- amorphous InGaZnO4 generated with a cooling rate of 270 K/ps, O atom (bonded to 1 In and 2 Ga; 1.90 Å from the defect) at an O vacancy holding one H (charge +1; as H on metal; the missing O was bonded to 2 In and 1 Ga; nearest metals Ga at 1.5 Å, In at 2.2 Å, In at 2.7 Å, Ga at 3.5 Å and Ga at 3.6 Å): DFT (r2SCAN) (remark: such values missed their lab check; a learned potential made the glass) ¹⁷O quadrupole coupling constant (C_Q) 5.37 MHz, EFG asymmetry parameter η 0.70
- single Sn atom on unsupported graphene with a six-carbon pore, one hexagon in size, whose 6 pore-edge atoms are substituted by N: HSE06+rVV10 on r²SCAN+rVV10 geometries (remark: the same calculation in r2SCAN+rVV10 missed its lab check) E_b at the lowest-energy site, relative to the free atom (positive = bound) 4.51 eV, energy relative to an adatom on the pristine sheet at its deepest site -4.05 eV
- amorphous InGaZnO_x (In/Ga/Zn molar ratio 4/1/1), O atom (neighbours Zn at 2.02 Å (which has 4 O), In at 2.13 Å (5 O), In at 2.23 Å (5 O), In at 2.26 Å (5 O); 2.54 Å from the defect) at interstitial H (charge -1; as H on metal; nearest metals In at 1.8 Å, In at 2.0 Å, In at 2.9 Å, In at 3.0 Å and Ga at 3.0 Å): LAK on r²SCAN geometries (remark: such values missed their lab check; a learned potential made the glass; usually not the lowest form at this charge; the sign means little, as η is near 1) ¹⁷O quadrupole coupling constant (C_Q) 1.51 MHz, EFG asymmetry parameter η 0.92
- amorphous InGaZnO_x (In/Ga/Zn molar ratio 10/1/1), In atom (bonded to 6 O at 2.13 to 2.43 Å), defect-free, quenched sample 2: HSE06 on r²SCAN geometries (remark: such values missed their lab check, which had only other elements; a learned potential made the glass) quadrupole coupling constant C_Q of ¹¹⁵In 226 MHz
- Mo3Si (No. 223), off-center N on the Mo site: DFT (r2SCAN) Ω_rel (supercell size: 216 sites) -3.1 Å^3, shortest defect–Si distance 1.79 Å, Δr(N), displacement of the defect atom from the site centre 1.26 Å, Bader charge on the N point-defect atom -1.73 e
- β-N4Si3 (No. 176), Zn_Si, net spin 1 μB at charge +1 and 2 μB at charge 0: HISS (remark: the spin is unsure; a lower electronic state was found; one vibration describes it poorly; the carrier changes its orbital on the way; such barriers missed their lab check, and real ones can be far lower) ΔE_b for electron capture, q = +1 (classical, from potential energy curves along the configuration coordinate) 1.32 eV
- am-Ga2O3, O atom (neighbours Ga at 1.87 Å (which has 5 O), Ga at 1.88 Å (4 O), Ga at 1.94 Å (5 O); 2.79 Å from the defect) at an O vacancy holding one H (charge +1; as H on metal; the missing O was bonded to 3 Ga; nearest metals Ga at 1.8 Å, Ga at 2.0 Å, Ga at 2.3 Å, Ga at 3.1 Å and Ga at 3.2 Å): DFT (r2SCAN) (remark: not checked against measurements; a learned potential made the glass; without the cell's charged background, about 0.2 eV higher per unit of positive charge; with the core hole its sign may differ) initial-state contribution to the O 1s binding energy shift from the average over O atoms in the defect-free film 0.64 eV, initial-state O 1s core-level binding energy shift relative to the same atom in the defect-free structure 0.68 eV
- V_O near the Si4O5N2/Si(001) interface, 4.7 Å into the amorphous Si4O5N2 from interface 1, total charge +1, reaction: among the atoms of Si-H-Si, a step that breaks Si-H and forms N-H: r²SCAN + transition-state theory with a kT/h prefactor (remark: one path at one site in one model; a more direct path may be much lower; the products have a lower arrangement; not checked against measurements) decadic logarithm of the ZPVE-corrected rate constant of the reverse reaction in s⁻¹ at 125 °C 2.3, decadic logarithm of the ZPVE-corrected rate constant of the reverse reaction in s⁻¹ at 400 °C 6.9
- rocksalt-structured GaN with 25% of its cation sites taken by Mg and 12.5% by Ta, stress-free, one quasi-random Ga30Mg12Ta6N48 cell: DFT (r2SCAN) (remark: the same calculation in HSE06 missed its lab check) calculated band-gap energy (counting any defect levels) 2.27 eV
- gaseous Hf(NH2)(NMe2)2, name: amidobis(dimethylamido)hafnium: binary-encounter-Bethe (BEB) theory on Hartree-Fock orbitals with an ωB97M-V threshold (remark: not checked against measurements; Hartree-Fock's electronic state may differ from DFT's) total cross section for ionization by electron impact at 50 eV 21.9 Å², total cross section for ionization by electron impact at 70 eV 23.1 Å², total cross section for ionization by electron impact at 100 eV 22.4 Å², total cross section for ionization by electron impact at 200 eV 17.8 Å², total cross section for ionization by electron impact at 500 eV 10.4 Å², total cross section for ionization by electron impact at 1000 eV 6.31 Å²
- dissociation of adsorbed BCl3 into adsorbed BCl2 and Cl on B-precovered Mo(321) (23.4 B atoms per nm²), 1.11 nm² cell: harmonic transition-state theory on optB88-vdW//rev-vdW-DF2 (remark: the same calculation in rev-vdW-DF2 missed its lab check on clean surfaces' barriers; the layer has a lower arrangement that the search missed; the saddle has no imaginary mode on a rigid slab; the surface itself rearranges; counts from the reactant's rearranged layer) log10 of the reactive sticking coefficient at 300 °C 0.0
- gaseous MnBr(CO)4, name: bromotetracarbonylmanganese: ωB97M-V//ωB97X-D3(BJ) (remark: not checked against measurements) vertical electron affinity 1.88 eV, adiabatic electron affinity EA_ad 2.18 eV, vertical detachment energy (VDE) of the anion 2.48 eV
- CuCl2(001), reaction Cu(HCOO)2* → Cu vacancy + Cu(HCOO)2(g) at a top Cu atom (originally bonded to 4 Cl), 1.67 nm² cell: HSE06-D3(BJ)//r²SCAN+rVV10 (remark: not checked against measurements; a lower magnetic state may exist; a state may be metastable; its electronic state is in doubt) E_des(etch product) 2.59 eV
- Ti in place of one Ru atom 2.1 Å below the Ru(0001) surface: rev-vdW-DF2 (remark: this method missed its lab check on pure metals) substitution energy of Ti for Ru relative to bulk Ti and bulk Ru -1.50 eV, energy change on moving the impurity to this site from an equivalent site 4.2 Å below the surface -0.53 eV
- CHFBrI → CHBrI + F (gas phase): r²SCAN-D4//ωB97X-D3(BJ) (remark: not checked against measurements) BDE at 0 K 4.40 eV
- aqueous-phase [SeO2(OH)2], tetrahedral, singlet: ωB97M-V/SMD//B3LYP-D4 with no outer waters IAO partial charge of Se 2.54 e, average IAO charge per hydroxide ligand -0.33 e, mean IAO charge per oxido ligand -0.94 e, most positive IAO partial charge among the hydrogen atoms 0.449 e
- amorphous SiO2 film surface with an areal OH density of 4.1/nm², reaction O-H* + Ru(cymene)(chd) → O-Ru(cymene)(chd·H)* (Ru(cymene)(chd) = (1,3-cyclohexadiene)(p-cymene)ruthenium) at a full inhibitor layer of acetic acid (bound by AcOH + OH* → C2H3O2* + H2O; 3.4 per nm²), less one molecule per cell,, 1.45 nm² cell, gas at 10 Pa: transition-state theory on r²SCAN+rVV10 (remark: not checked against measurements; an unconfirmed saddle; one patch of a glass that a learned potential made; the slab has a lower form; with estimated vibrations) Arrhenius activation energy of the reaction from the adsorbed state at 250 °C 0.68 eV, log10 of the forward prefactor in s⁻¹ at 250 °C, with the adsorbed state as the initial state 12.5, decadic logarithm of the rate coefficient in s⁻¹ for reaction out of the adsorbed state at 250 °C 6.0, log10 of the site-normalized forward reaction rate in s⁻¹ at 250 °C, treating the reaction as irreversible -1.6
- cubic O3Y2, Zn_Y, on the 24d site with 6 O neighbours at a mean 2.28 Å: DFT (r2SCAN) Zn–O nearest-neighbour bond length for charge +2 2.02 Å, displacement of Zn from the lattice site in charge state +2 0.58 Å, Zn–O nearest-neighbour bond length for charge 0 2.00 Å, displacement of Zn from the lattice site in charge state 0 0.23 Å, Zn–O nearest-neighbour bond length for charge -3 2.05 Å, displacement of Zn from the lattice site in charge state -3 1.32 Å
- 4H-SiC (P63mc), Co on C's site, on the 2a site with 4 Si neighbours at a mean 1.89 Å: G0W0@r²SCAN + r²SCAN relaxation energies (remark: less sure for a partly filled d or f shell; the host's gap may be too narrow; not converged with the cell's size; not checked against measurements) charge-state transition level (+2/+1) referenced to the VBM 0.57 eV
- Cu in place of one Ir atom 0.8 Å below the Si-terminated IrSi(011) surface, axes b < a < c: r²SCAN+rVV10 on rescaled rev-vdW-DF2 geometries (remark: the same calculation in rev-vdW-DF2 missed its lab check on pure metals) substitution energy of Cu for Ir relative to bulk Cu and bulk Ir 0.57 eV, energy change on moving the impurity to this site from an equivalent site 3.5 Å below the surface -0.21 eV
- vacuum-separated HfO2 (010) slab containing 7 cation layers and constructed from the monoclinic structure (space group P21/c), bare: r²SCAN+rVV10 (remark: this method missed its lab check) percent change in the distance between cation planes 1 and 2 with respect to the bulk (counting inward from each surface and averaging the two) -8.1 %, percent change in the distance between cation planes 2 and 3 with respect to the bulk (counting inward from each surface and averaging the two) 1.5 %, percent change in the distance between cation planes 3 and 4 with respect to the bulk (counting inward from each surface and averaging the two) -0.3 %
- the aqueous cleavage of the Si-H bond of Si(OSiH3)3-H (a cluster model of silicon's native oxide) by acid hydrolysis with H3O⁺, 3 further explicit waters, etchant at 1 mol/L, associative path: B3LYP-D4/C-PCM (remark: this method missed its lab check; probably too high, as the hydronium must stay beside the bond) free energy difference at 25 °C between the two points that fix the ωB97M-V barrier (upper minus lower) 154.5 kJ/mol
- SiHMe3 adsorbed on bare W(110), coverage 0.88 per nm², intact: r²SCAN+rVV10 (remark: at best metastable, as a reacted form is lower in r2SCAN+rVV10) slab deformation energy 0.03 eV, energy cost of distorting the adsorbate from its free geometry to its adsorbed geometry 0.06 eV, ΔE_int of the deformed adsorbate and slab -0.59 eV, nonlocal dispersion contribution to the adsorption energy -0.42 eV
- the aqueous cleavage of the Si-O bond of SiF2-O in the ring SiF2O(SiH2O) (a cluster model of strained SiO2) by OH⁻, 3 further explicit waters, etchant at 1 mol/L, associative path: PBE0-D3(BJ)/SMD//B3LYP-D4 (remark: this method missed its lab check; rough, as its top isn't a saddle) Gibbs free energy barrier at 25 °C (largest rise from the reactants or any preceding minimum) 37.0 kJ/mol, log10 of the Eyring rate constant per bond (s⁻¹) at 25 °C and 1 M etchant 6.3
- Ta (Im-3m), Si migration by the vacancy mechanism, path: the lowest for long-range travel, on Ta's site, paired with a vacancy of Ta: DFT-PBEsol (remark: a rival form or path lies close; this method missed its lab check) lowest principal value of the elastic dipole difference, saddle point minus orientation-averaged ground state (positive = expansive) -3.6 eV, middle eigenvalue of ΔP = P_saddle − ⟨P_ground state⟩, with ⟨ ⟩ the average over orientations (positive for lattice expansion) 2.4 eV, ΔP_max, largest principal elastic dipole of the transition state after subtracting the orientation-averaged ground-state dipole (positive for dilatation of the crystal) 3.3 eV
- amorphous In-Zn mixed oxide with a molar In-to-Zn ratio of 1:3, O atom (bonded to 1 In and 3 Zn; 3.20 Å from the defect) at an O vacancy holding two H (charge 0; as two H on metals; the missing O was bonded to 3 In and 1 Zn; nearest metals In at 2.1 Å, Zn at 2.1 Å, In at 2.2 Å, In at 2.6 Å and Zn at 2.9 Å): HSE06 on r²SCAN geometries (remark: such values missed their lab check; a learned potential made the glass) ¹⁷O quadrupole coupling constant (C_Q) 2.23 MHz
- amorphous InGaZnO_x (In/Ga/Zn molar ratio 4/2/3), O atom (bonded to 3 Ga and 1 Zn; 3.55 Å from the defect) at interstitial H (charge +1; as a hydroxyl; nearest metals Ga at 2.3 Å, Zn at 2.4 Å, Ga at 2.8 Å, In at 3.1 Å and Zn at 3.2 Å): DFT (r2SCAN) (remark: not checked against measurements; a learned potential made the glass; without the cell's charged background, about 0.2 eV higher per unit of positive charge; with the core hole its sign may differ) initial-state contribution to the O 1s binding energy shift from the average over O atoms in the defect-free film 0.63 eV, initial-state O 1s core-level binding energy shift relative to the same atom in the defect-free structure 0.41 eV
- GaN (No. 186), interstitial Mg at the core of the pure screw threading dislocation with b = [0001], Burgers vector [0001], line along [0001], lowest core structure found, one defect per 10.4 Å of line: DFT (r2SCAN) (remark: this method missed its lab check in Si; the core shifts or is rebuilt, so it depends on the defects' spacing) E_b to the dislocation (E_b > 0 attractive), E_F − E_VBM = 1.02 eV 2.20 eV, E_b to the dislocation (E_b > 0 attractive), E_F − E_VBM = 2.25 eV 4.77 eV
- diamond cubic Si, Be_Si, charge -1, spin 1/2, about C3v symmetry, nucleus: Si with 4 Si at 2.36 to 2.38 Å, 5.77 Å from the atom with the most spin, mean of 3 alike: PBEsol on HSE06 geometries (remark: probably depends on the cell's size; the isotropic part lacks core polarization) isotropic hyperfine interaction with the ²⁹Si nucleus -8.48 MHz, b(²⁹Si) (A∥ = a + 2b) -3.79 MHz
- NTa2 (No. 164), randomly distributed C_N substitutional defects, 6.1 per 100 lattice sites, or 18% of the N sites: DFT-PBEsol density 15.7 g/cc, volume dilatation referred to a perfect lattice of as many sites (uncertain by no less than 0.5 percentage points) 0.5 %
- CsCl-type NiAl(110) / one sheet of 2H-MoS2 / CsCl-type NiAl(110) junction, listed from the bottom up, matched at 9:12:9 surface cells, strained by up to 1.7%, each crystal's close-packed rows turned from the last one's by 14° then 14°, taking the sheet's zigzag rows: LAK + Landauer transport (remark: the same calculation in r2SCAN missed its lab check on sharp joins of pure metals; an idealized interface) area-normalized resistance 2.68 fΩ m², 1 − T̄ (T̄ = mean electron transmission probability) 73.4 %, area-normalized Landauer conductance 0.2742 ×10¹⁵ S/m²
- layer of P adatoms on the (111) surface of Cu, 0.9 nm² cell: r²SCAN+rVV10//rev-vdW-DF2 average formation energy per adsorbate with respect to PH3 and H2 gases, 1.1 adsorbates/nm² -0.63 eV, average formation energy per adsorbate with respect to PH3 and H2 gases, 4.4 adsorbates/nm² -0.78 eV, average formation energy per adsorbate with respect to PH3 and H2 gases, 6.7 adsorbates/nm² -0.74 eV, average formation energy per adsorbate with respect to PH3 and H2 gases, 8.9 adsorbates/nm² -0.74 eV, average formation energy per adsorbate with respect to PH3 and H2 gases, 11.1 adsorbates/nm² -0.67 eV, average formation energy per adsorbate with respect to PH3 and H2 gases, 13.3 adsorbates/nm² -0.62 eV